First-principles data

Calculations on Ir3WO8 (iridium tungsten oxide) (space group Immm, orthorhombic) with HSE12 yield a magnetic moment of 0.08 Bohr magnetons per atom. With DFT-LDA, we obtain for Co3Ge (cobalt germanide) (space group I4/mmm, tetragonal) a magnetic moment of 0.40 Bohr magnetons per atom. Calculations on LaTi2In3 (space group P4/mmm) (on the lattice of LaSc2In3) with r²SCAN yield a magnetic moment of 0.34 Bohr magnetons per atom. Calculations on Ga3Ni3RuFe2Mn3 (space group Imm2, orthorhombic) with GGA-PBEsol yield a magnetic moment of 1.00 Bohr magnetons per atom. Calculations on Mn2SnSe4 (space group Cmmm) (on the lattice of Mn2SnS4) with HSE yield a magnetic moment of 0.00 Bohr magnetons per atom. Calculations on ordered VMoS0.5Se3.5 (space group P3m1, trigonal) with rev-vdW-DF2 yield a magnetic moment of 0.14 Bohr magnetons per atom. When unstrained Fe (α, bcc) is measured, the saturation moment per atom is 2.2 μB (low temperature). Calculations on A15 Fe (space group Pm-3n, cubic) (+2.4% biaxial strain in (001), no Poisson relaxation) with GGA-PBEsol yield a magnetic moment of 2.13 Bohr magnetons per atom. Calculations on Mn3HgTe4 (manganese mercury telluride) (space group P1, triclinic) (uniaxial strain ε = +1.5% along [010]) with HSE12s yield a magnetic moment of 0.00 Bohr magnetons per atom.